* Zn$_{2}$InN (space group #25): r2SCAN formation energy per atom 0.02 eV per atom
* BaZnAs2O5 (space group P3221): r2SCAN formation energy per atom -1.91 eV per atom
* VN$_{2}$O$_{7}$ (space group #2): r2SCAN+U+rVV10 formation energy per atom -0.94 eV per atom
* Cu2GaGe (space group Pmmn): r2SCAN formation energy per atom 0.04 eV per atom
* La2NbO5 (space group P4mm): r2SCAN formation energy per atom -3.25 eV per atom
* Li3MgNi3RuO8 (space group P2): HSE06 formation energy per atom -1.74 eV per atom
* Ga$_{3}$ZrO$_{6}$ (space group #58): r2SCAN formation energy per atom -2.35 eV per atom
* La$_{3}$MoO$_{6}$ (space group #12): r2SCAN formation energy per atom -3.13 eV per atom